Calculated properties

At the GGA-PBE level, a neutral O vacancy (site 4 of 4) in Ba2LaCu2TlO7 in Pmm2 (26-atom cell) shows a near-Fermi-level density of states (DOS, window half-width ≈ 0.4 eV) of 0.204 states/eV per atom.
At the optB88-vdW level, the Pb_{Al} defect (site 2 of 3) in Al3Ga3N5P in P3m1 (1 out of 9) shows a near-Fermi-level density of states (DOS, window half-width ≈ 0.4 eV) of 0.095 states/eV per atom.
According to WC, the C_{N} defect in ZrN in P6_3/mmc (biaxial ε_∥ = +0.8% on (0001), doping level 1/18) has a near-Fermi-level density of states (DOS, window half-width ≈ 0.4 eV) of 0.263 states/eV per atom.
According to r2SCAN+SOC, the neutral V_{N} defect (next to 3 Hf and 3 Nb) in Nb4ZrHf3N8 in P-6m2 (32-atom host supercell) has a near-Fermi-level density of states (DOS, window half-width ≈ 0.4 eV) of 0.368 states/eV per atom.